r2SCAN+rVV10 gives TaSnS2 [P63/mmc] a spin polarization of the current (negative for minority spin) of 0.00 %, a √⟨v_F²⟩ of 8.45 10⁵ m/s, a minimum plasma frequency over all directions of 2.51 eV, a ρλ product of 25.8 10⁻¹⁶ Ω m², a ρ × λ (best axis) of 19.8 10⁻¹⁶ Ω m² and a highest ρλ among the transport axes of 65.9 10⁻¹⁶ Ω m².

r2SCAN gives Pd2LaSi2 [C2/c] a spin polarization of the current (negative for minority spin) of 0.00 %, a minimum plasma frequency over all directions of 2.59 eV, a plasma frequency maximized over polarization directions of 4.31 eV, a ρλ product of 17.8 10⁻¹⁶ Ω m², a ρ × λ (best axis) of 13.7 10⁻¹⁶ Ω m² and a highest ρλ among the transport axes of 27.2 10⁻¹⁶ Ω m².

r2SCAN predicts that AlZn2Zr2 [I4/mmm] has a spin polarization of the current (negative for minority spin) of 0.00 %, a minimum plasma frequency over all directions of 2.66 eV, a plasma frequency maximized over polarization directions of 4.85 eV, a ρλ product of 13.8 10⁻¹⁶ Ω m², a ρ × λ (best axis) of 10.5 10⁻¹⁶ Ω m² and a highest ρλ among the transport axes of 37.0 10⁻¹⁶ Ω m².

r2SCAN+rVV10 predicts that Ag2Br3 [R-3c] has a spin polarization of the current (negative for minority spin) of 0.00 %, a √⟨v_F²⟩ of 1.84 10⁵ m/s, a minimum plasma frequency over all directions of 1.92 eV, a ρλ product of 21.5 10⁻¹⁶ Ω m², a ρ × λ (best axis) of 16.9 10⁻¹⁶ Ω m² and a highest ρλ among the transport axes of 24.9 10⁻¹⁶ Ω m².

r2SCAN predicts that Hf3CaN4 [Cmmm] has a spin polarization of the current (negative for minority spin) of 0.00 %, a minimum plasma frequency over all directions of 5.92 eV, a plasma frequency maximized over polarization directions of 6.26 eV, a ρλ product of 12.8 10⁻¹⁶ Ω m², a ρ × λ (best axis) of 12.0 10⁻¹⁶ Ω m² and a highest ρλ among the transport axes of 13.4 10⁻¹⁶ Ω m².

r2SCAN gives Hf2GeAs3 [P-4m2] a spin polarization of the current (negative for minority spin) of 0.00 %, a minimum plasma frequency over all directions of 2.16 eV, a plasma frequency maximized over polarization directions of 4.68 eV, a ρλ product of 21.2 10⁻¹⁶ Ω m², a ρ × λ (best axis) of 16.5 10⁻¹⁶ Ω m² and a highest ρλ among the transport axes of 48.9 10⁻¹⁶ Ω m².

r2SCAN gives CaGaN [P4/nmm] a spin polarization of the current (negative for minority spin) of 0.00 %, a minimum plasma frequency over all directions of 1.94 eV, a plasma frequency maximized over polarization directions of 4.99 eV, a ρλ product of 25.2 10⁻¹⁶ Ω m², a ρ × λ (best axis) of 18.4 10⁻¹⁶ Ω m² and a highest ρλ among the transport axes of 96.7 10⁻¹⁶ Ω m².

r2SCAN gives MgBi3O7 [Pnma] a spin polarization of the current (negative for minority spin) of 0.00 %, a minimum plasma frequency over all directions of 0.83 eV, a plasma frequency maximized over polarization directions of 2.56 eV, a ρλ product of 36.4 10⁻¹⁶ Ω m², a ρ × λ (best axis) of 16.1 10⁻¹⁶ Ω m² and a highest ρλ among the transport axes of 127.0 10⁻¹⁶ Ω m².

r2SCAN+rVV10 gives V2NiSe4 [C2/m] a spin polarization of the current (negative for minority spin) of 0.00 %, a √⟨v_F²⟩ of 0.98 10⁵ m/s, a minimum plasma frequency over all directions of 0.29 eV, a ρλ product of 440.1 10⁻¹⁶ Ω m², a ρ × λ (best axis) of 326.8 10⁻¹⁶ Ω m² and a highest ρλ among the transport axes of 600.1 10⁻¹⁶ Ω m².

r2SCAN predicts that Bi3PbBa4O12 [C2/m] has a spin polarization of the current (negative for minority spin) of 0.00 %, a minimum plasma frequency over all directions of 1.94 eV, a plasma frequency maximized over polarization directions of 2.84 eV, a ρλ product of 58.3 10⁻¹⁶ Ω m², a ρ × λ (best axis) of 42.3 10⁻¹⁶ Ω m² and a highest ρλ among the transport axes of 82.5 10⁻¹⁶ Ω m².

r2SCAN gives Al2GaNi5 [Cmmm] a spin polarization of the current (negative for minority spin) of 0.00 %, a minimum plasma frequency over all directions of 3.61 eV, a plasma frequency maximized over polarization directions of 4.39 eV, a ρλ product of 13.1 10⁻¹⁶ Ω m², a ρ × λ (best axis) of 10.9 10⁻¹⁶ Ω m² and a highest ρλ among the transport axes of 16.9 10⁻¹⁶ Ω m².

r2SCAN+D4 gives ZrLiAs [P4/nmm] a spin polarization of the current (negative for minority spin) of 0.00 %, a √⟨v_F²⟩ of 3.77 10⁵ m/s, an ω_p,a of 2.75 eV, a plasma frequency for light polarized along b of 2.75 eV, a plasma frequency along the c axis of 3.60 eV and a minimum plasma frequency over all directions of 2.75 eV.

r2SCAN predicts that ZnSr3K3 [Imm2] has a spin polarization of the current (negative for minority spin) of 0.00 %, a minimum plasma frequency over all directions of 2.35 eV, a plasma frequency maximized over polarization directions of 2.66 eV, a ρλ product of 32.7 10⁻¹⁶ Ω m², a ρ × λ (best axis) of 28.0 10⁻¹⁶ Ω m² and a highest ρλ among the transport axes of 43.3 10⁻¹⁶ Ω m².

r2SCAN+rVV10 gives Zr4GaSe8 [R-3m] a spin polarization of the current (negative for minority spin) of 0.00 %, a √⟨v_F²⟩ of 3.55 10⁵ m/s, a minimum plasma frequency over all directions of 0.84 eV, a ρλ product of 41.5 10⁻¹⁶ Ω m², a ρ × λ (best axis) of 29.6 10⁻¹⁶ Ω m² and a highest ρλ among the transport axes of 213.7 10⁻¹⁶ Ω m².

r2SCAN+rVV10 gives RhCaAs2 [Cmcm] a spin polarization of the current (negative for minority spin) of 0.00 %, a √⟨v_F²⟩ of 6.07 10⁵ m/s, a minimum plasma frequency over all directions of 1.98 eV, a ρλ product of 20.2 10⁻¹⁶ Ω m², a ρ × λ (best axis) of 13.3 10⁻¹⁶ Ω m² and a highest ρλ among the transport axes of 76.8 10⁻¹⁶ Ω m².

r2SCAN+rVV10 gives SnZrMg2 [P4/mmm] a spin polarization of the current (negative for minority spin) of 0.00 %, a √⟨v_F²⟩ of 5.99 10⁵ m/s, a minimum plasma frequency over all directions of 3.63 eV, a ρλ product of 19.6 10⁻¹⁶ Ω m², a ρ × λ (best axis) of 18.0 10⁻¹⁶ Ω m² and a highest ρλ among the transport axes of 23.9 10⁻¹⁶ Ω m².

r2SCAN gives Al3Au2 [P-3m1] a spin polarization of the current (negative for minority spin) of 0.00 %, a minimum plasma frequency over all directions of 6.15 eV, a plasma frequency maximized over polarization directions of 7.06 eV, a ρλ product of 12.1 10⁻¹⁶ Ω m², a ρ × λ (best axis) of 11.1 10⁻¹⁶ Ω m² and a highest ρλ among the transport axes of 14.4 10⁻¹⁶ Ω m².

r2SCAN predicts that Ti2CAs [P63/mmc] has a spin polarization of the current (negative for minority spin) of 0.00 %, a minimum plasma frequency over all directions of 3.72 eV, a plasma frequency maximized over polarization directions of 4.95 eV, a ρλ product of 11.2 10⁻¹⁶ Ω m², a ρ × λ (best axis) of 7.4 10⁻¹⁶ Ω m² and a highest ρλ among the transport axes of 14.9 10⁻¹⁶ Ω m².

r2SCAN predicts that Ga3Ba3As [Imm2] has a spin polarization of the current (negative for minority spin) of 0.00 %, a minimum plasma frequency over all directions of 0.72 eV, a plasma frequency maximized over polarization directions of 2.65 eV, a ρλ product of 48.9 10⁻¹⁶ Ω m², a ρ × λ (best axis) of 25.4 10⁻¹⁶ Ω m² and a highest ρλ among the transport axes of 290.8 10⁻¹⁶ Ω m².

r2SCAN gives NbSc2 [C2/m] a spin polarization of the current (negative for minority spin) of 0.00 %, a minimum plasma frequency over all directions of 1.90 eV, a plasma frequency maximized over polarization directions of 3.21 eV, a ρλ product of 21.3 10⁻¹⁶ Ω m², a ρ × λ (best axis) of 12.7 10⁻¹⁶ Ω m² and a highest ρλ among the transport axes of 36.3 10⁻¹⁶ Ω m².

r2SCAN+rVV10 gives Sn2CaAs2 [R-3m] a spin polarization of the current (negative for minority spin) of 0.00 %, a √⟨v_F²⟩ of 3.78 10⁵ m/s, a minimum plasma frequency over all directions of 0.80 eV, a ρλ product of 214.8 10⁻¹⁶ Ω m², a ρ × λ (best axis) of 193.8 10⁻¹⁶ Ω m² and a highest ρλ among the transport axes of 274.3 10⁻¹⁶ Ω m².

r2SCAN gives Pb2MgLi6 [P-3m1] a spin polarization of the current (negative for minority spin) of 0.00 %, a minimum plasma frequency over all directions of 2.63 eV, a plasma frequency maximized over polarization directions of 3.35 eV, a ρλ product of 32.7 10⁻¹⁶ Ω m², a ρ × λ (best axis) of 28.8 10⁻¹⁶ Ω m² and a highest ρλ among the transport axes of 45.2 10⁻¹⁶ Ω m².

r2SCAN predicts that In3Sr4Ge [Amm2] has a spin polarization of the current (negative for minority spin) of 0.00 %, a minimum plasma frequency over all directions of 0.28 eV, a plasma frequency maximized over polarization directions of 0.67 eV, a ρλ product of 489.2 10⁻¹⁶ Ω m², a ρ × λ (best axis) of 326.3 10⁻¹⁶ Ω m² and a highest ρλ among the transport axes of 921.8 10⁻¹⁶ Ω m².

r2SCAN+rVV10 gives monoclinic Bi2Rh a spin polarization of the current (negative for minority spin) of 0.00 %, a √⟨v_F²⟩ of 4.94 10⁵ m/s, a minimum plasma frequency over all directions of 1.35 eV, a ρλ product of 62.4 10⁻¹⁶ Ω m², a ρ × λ (best axis) of 49.1 10⁻¹⁶ Ω m² and a highest ρλ among the transport axes of 122.8 10⁻¹⁶ Ω m².